formula & space group & case & method & remark & result \\
\hline
La$_5$Sb$_3$Br & P6$_3$/mcm & Va$_{\mathrm{La}}^{0}$ (8-fold site), 36-atom cell, from the pure elements & r²SCAN & - & defect formation enthalpy ΔH$_f$ 1.47 eV \\
Pd$_4$Zn$_2$GaSn & P4/mmm & Va$_{\mathrm{Pd}}^{0}$, 32-atom cell, from the pure elements & r2SCAN+SOC & - & defect formation enthalpy ΔH$_f$ 0.99 eV \\
Ca$_2$NiCuSn$_4$ & Amm2 & (010) facet, 10.9 Å film & HSE & doubtful: it includes the strain energy of another functional's geometry & E$_{surf}$ 0.72 J m⁻² \\
YHSe2 & P21/m & sheet, 2 layers & N12-SX & - & calculated minimum direct band gap 3.129 eV \\